Calculated properties

r2SCAN+U predicts that MgNiF4 (space group #65) has an energy of formation of -3.08 eV/atom.
r2SCAN+U+rVV10 gives Ag5CrBr8 (space group #65) an energy of formation of -0.57 eV/atom.
r2SCAN gives CsUTeO6 (space group Imma) an energy of formation of -2.31 eV/atom.
r2SCAN gives PdPt5 (space group P4/mmm) an energy of formation of -0.01 eV/atom.